When In2 Ir2 Mg1 Y1 (P-3m1) is calculated with HSE12s, the volume per atom is 20 A^3/atom. When Hf1 I6 Li2 (R-3) is calculated with r2SCAN+D3(BJ) (remark: doubtful), the lattice parameter c is 20.45 Å. We ran DFT (LDA) on Al3 Ru4 Sn1 (Im-3m) (remark: doubtful: it includes the strain energy of another functional's geometry) and found that its alloy formation enthalpy from the Pm-3m parent compounds RuAl and RuSn is 11.20 meV atom⁻¹. When Cu3PdNi4 (R-3m) is calculated with r2SCAN+rVV10 (remark: doubtful: it includes the strain energy of another functional's geometry), the alloy formation enthalpy from the R-3m parent compounds PdNi and CuNi is 9.957 meV atom⁻¹. When Sn2TiS2Se4 (P-3m1) (+3% biaxial strain in the (0001) plane, other dimensions held) is calculated with TPSS, the computed min. direct gap is 0.339 eV. We ran PET-OMAD-S (machine-learned potential) on Al2Te4Se (I4/m) and found that its G_Hill is 21.62 GPa, its Hill-averaged Young's modulus is 50.02 GPa, its elastic modulus C11 is 48.80 GPa, its elastic modulus C12 is 1.86 GPa, its elastic modulus C13 is 12.57 GPa and its elastic modulus C33 is 76.85 GPa. We ran r2SCAN+D3(BJ) on Ga2 In2 Se1 Te5 (Cm) and found that its directionally averaged hole effective mass (harmonic mean) is 0.584 mₑ, its maximum zone-centre phonon frequency ω_max of the modelled cell is 235.1 1/cm and its alloy formation enthalpy from the Cmc21 parent compounds InGaSe3 and InGaTe3 is 19.93 meV atom⁻¹. When Al1 In1 O3 (R3m) is calculated with DFT (LDA), the elastic modulus C33 is 347.8 GPa, the elastic modulus C44 is 109.3 GPa, the Poisson's ratio (Voigt–Reuss–Hill average) is 0.305, the longitudinal sound velocity v_l (polycrystalline) is 7.459 km s⁻¹, the transverse sound velocity v_t of the polycrystalline aggregate is 3.948 km s⁻¹ and the Debye temperature from elastic constants is 595.5 K.